Q: What does r²SCAN on HSE06 geometries give for Mo(Zr) in baddeleyite (zirconium(IV) oxide) (charge 0, spin 1, about C1 symmetry, nucleus: Zr with 7 O at 2.05 to 2.28 Å, 3.43 Å from the atom with the most spin) (remark: not checked against measurements)?
A: The quadrupole coupling eQVzz/h of ⁹¹Zr is -21.1 MHz.